ZrCu4Zn5 (space group P4/mmm) was studied in DFT (r2SCAN), where its electric field gradient V_zz at Zr equals 1.27 ×10²¹ V/m², its Zr quadrupolar asymmetry parameter η_Q equals 0.00, its Zr NQCC (absolute value) equals 5.40 MHz and its Zr NQR frequency ν_NQR (highest line) equals 1.62 MHz.
Within DFT (r2SCAN), Ca6IrAu (space group P-31c, no. 163) is found to have a density of states at the Fermi level of 0.64 per eV per atom.
Within DFT (r2SCAN), Mn3GaC2 (space group P6_3/mmc, no. 194) is found to have a Mn 3d contribution to N(E_F) in states per eV per Mn atom of 0.26, a Ga 4s contribution to N(E_F) in states per eV per Ga atom of 0.016, a Ga 4p contribution to N(E_F) in states per eV per Ga atom of 0.13 and a C 2p contribution to N(E_F) in states per eV per C atom of 0.077.
CoO2 (space group C2/m, no. 12) was studied in r2SCAN+U, where its enthalpy of formation equals -0.87 eV per atom.
C12H8Cl2N2O5 (space group P-1) was studied in r2SCAN+rVV10, where its volume equals 10.5 Å3/atom.
Within DFT (r2SCAN), Ti2FeCo3 (space group R-3m, no. 166) is found to have an ε_1 at 633 nm of -4.8 and an ε_2 at 633 nm of 29.
La4SiAsTe2 (space group P2/m, no. 10) was studied in r2SCAN+rVV10, where its occupied Te 5p band center relative to the Fermi level equals -3.48 eV.
LaZrCo (space group P4/nmm) was studied in DFT (r2SCAN), where its ratio of absorption cross-section to particle volume for a small sphere suspended in water at wavelengths of 400 to 700 nm equals 12 μm²/μm³ and its ratio of absorption cross-section to particle volume for a small sphere suspended in water at wavelengths of 700 to 1350 nm equals 4.9 μm²/μm³.